First-principles data

Task: estimate the GFN1-xTB (tight binding) result for trigonal GeSi2 (P-3m1) ((0001) in-plane biaxial strain of +3.6%).
Answer: E(ε) − E(0) 27.46 meV/atom and mean in-plane stress σ_∥ (positive = tensile) 4.951 GPa